tetragonal GdCoPb5 (space group P4/mmm, no. 123) ((001)-plane biaxial strain: +2%, cell clamped out of plane) was studied in PBEsol (remark: doubtful), where its spin polarization near E_F equals -33.71 %. rhombohedral RbLaSe2 (space group R-3m, no. 166) was studied in PET-OMAD-S (machine-learned potential), where its elastic stiffness c44 equals 20.55 GPa, its Poisson's ratio (Hill) equals 0.282, its polycrystalline P-wave velocity equals 3.450 km s⁻¹, its transverse sound velocity v_t of the polycrystalline aggregate equals 1.900 km s⁻¹ and its Debye temperature from elastic wave velocities equals 196.2 K. Within MACE-MPA-0 (machine-learned potential), trigonal Hf2NbS5Te (space group P3m1, no. 156) (remark: doubtful: it includes the strain energy of another functional's geometry) is found to have a formation energy of -1.20 eV/atom. Within PET-OMat-S (machine-learned potential), monoclinic V2TaC2 (space group C2/c, no. 15) (remark: without LO-TO splitting) is found to have a top zone-centre optical mode of 737 1/cm. Ba2PtCu (space group Amm2) was studied in PBEsol, where its softest optical mode frequency at q = 0 (negative if unstable) equals 67.46 1/cm. Within PBEsol, rhombohedral Nb4GaC2 (space group R-3m, no. 166) is found to have an atomic volume of 14.1 Å3/atom. Within r2SCAN+rVV10, monoclinic B4N2PSb (space group Cm, no. 8) (-1% biaxial strain parallel to (100)) is found to have a cell parameter a of 13.50 Å, a b lattice parameter of 2.637 Å, a length of lattice vector c of 5.292 Å, a mass density of 4.131 g/cm3, a mean NN distance of 1.636 Å and a smallest first-neighbour distance of boron of 1.410 Å. quaternary Heusler CrFeCoGe (space group F-43m, no. 216) ((001)-plane biaxial strain: +1.6%, cell clamped out of plane) was studied in MACE-MPA-0 (machine-learned potential), where its strain energy equals 6.601 meV atom⁻¹ and its mean in-plane stress (negative in compression) equals 5.367 GPa. rock-salt AlN (under uniaxial strain of -2% in the [110] direction) was studied in WC (remark: doubtful), where its average electron effective mass equals 0.40 m0. hexagonal WNb3Se8 (space group P-6m2, no. 187) was studied in r2SCAN+D3(BJ), where its atomic volume equals 21.7 Å3/atom. Within rigid-ion Morse (force field), tetragonal Sc4SiGeO10 (space group I-4m2, no. 119) (shear strain of +4.5% between the [110] and [001] directions) is found to have a strain energy of 7.776 meV atom⁻¹ and a shear stress τ of 4.325 GPa. orthorhombic NaMg3CdP3 (space group Pmm2, no. 25) was studied in HSE06, where its calculated minimum direct band gap equals 1.778 eV and its hole effective mass m_h* harmonically averaged over directions equals 0.427 m0. tetragonal UPt2In (space group I4/mmm, no. 139) (+1% biaxial strain parallel to (001)) was studied in r2SCAN (remark: doubtful), where its atomic volume equals 20.2 Å3/atom. Within r2SCAN, rhombohedral InGeP (space group R3m, no. 160) is found to have a density of electronic states g(E) within roughly 0.2 eV on either side of the Fermi level of 0.290 states/eV per atom and a mean carrier speed at the Fermi energy of 7.973 10⁵ m/s. Within rev-vdW-DF2, VTiNbS6 (space group Cm) (-2.25% uniaxial strain along [010]) is found to have a distance from Ti to its farthest first-shell neighbor of 2.485 Å and an average transverse strain of 0.548 %. Within SevenNet-l3i5 (machine-learned potential), rhombohedral Mn3Fe2Ni2 (space group R3m, no. 160) is found to have a bulk elastic modulus of 305 GPa. A15 Cr3Ge (-4.5% biaxial strain parallel to (111)) was studied in PBEsol (remark: doubtful: the average over energy may be far from the value at the Fermi level itself, and can even change the other way), where its density of electronic states g(E) within roughly 0.2 eV on either side of the Fermi level equals 0.722 states/eV per atom. orthorhombic SrNiO2 (space group Cmcm, no. 63) (lattice parameters set to SrZnO2 values) was studied in PBEsol, where its density of electronic states g(E) within roughly 0.2 eV on either side of the Fermi level equals 0.685 states/eV per atom, its spin polarization near E_F equals -55.75 % and its highest spin magnetic moment among all atomic sites equals 1.285 μ_B. tetragonal TaHg5 (space group P4/mmm, no. 123) (lattice parameters set to TaAu5 values) was studied in PBEsol+SOC, where its density of electronic states g(E) within roughly 0.2 eV on either side of the Fermi level equals 0.497 states/eV per atom. tetragonal NbVO5 (space group P4/nmm, no. 129) (lattice parameters set to NbPO5 values) was studied in HSE06, where its mean NN distance equals 1.694 Å and its mean distance between the vanadium site and the 4 closest atoms equals 1.671 Å. orthorhombic Se (space group Cmcm, no. 63) was studied in HSE06+D3, where its calculated VBM–CBM gap equals 1.55 eV. As measured, Se (grey (trigonal), P3121) has a band gap of 1.8 eV. orthorhombic Sb2S3 was studied in CAM-B3LYP, where its calculated minimum direct band gap equals 4.518 eV. In the lab, Sb2S3 (Pnma) shows a smallest direct gap of 1.72 eV (single crystal, optical absorption). Within LDA, tetragonal ScMnPd6 (space group P4/mmm, no. 123) is found to have an elastic stiffness c13 of 163.9 GPa, an elastic stiffness c33 of 254.6 GPa, an elastic stiffness c44 of 105.8 GPa, a highest spin magnetic moment among all atomic sites of 3.705 μ_B, a MAE (positive for easy axis) of -0.007 meV atom⁻¹ and a magnetocrystalline anisotropy energy density (positive for an easy axis) of -0.081 MJ/m³. Within Stillinger-Weber (force field), rhombohedral Cd4HgSe2Te3 (space group R3m, no. 160) is found to have an atomic volume of 31.3 Å3/atom. orthorhombic HfCr2N (space group Immm, no. 71) was studied in r2SCAN, where its total magnetic moment per atom equals 0.75 μ_B/atom. orthorhombic CoCu4Al7 (space group Cmm2, no. 35) was studied in rSCAN, where its calculated VBM–CBM gap equals 0.00 eV. Within HSE06, ramsdellite-type TiO2 is found to have a distance from O to its farthest first-shell neighbor of 2.064 Å. Within r2SCAN, orthorhombic Ca3SnF2 (space group Cmcm, no. 63) is found to have a calculated VBM–CBM gap of 1.28 eV. BiSbO2Se (space group Cmmm) (-2.25% biaxial strain in the (001) plane) was studied in HSE06, where its calculated minimum direct band gap equals 1.556 eV. monoclinic Pd2SiS6 (space group C2/m, no. 12) was studied in LDA, where its calculated minimum direct band gap equals 0.722 eV. Within LAK, wurtzite CdSe is found to have an average electron effective mass of 0.11 m0. As measured, it has an electron mass of 0.13 m_e (at Γ). Within MACE-MPA-0 (machine-learned potential), orthorhombic Na2ZnSnSe4 (space group Fmm2, no. 42) is found to have an atomic volume of 25.1 Å3/atom.